DFT results

ωB97X-D3(BJ) gives gaseous YFCl2⁻ (doublet, anion of: dichlorofluoroyttrium) an Y-F internuclear distance of 2.019 angstrom, a centre-to-ligand Y–Cl distance of 2.523 angstrom, a θ(Cl–Y–Cl) of 114 degrees and a Cl–Y–F angle of 111 degrees.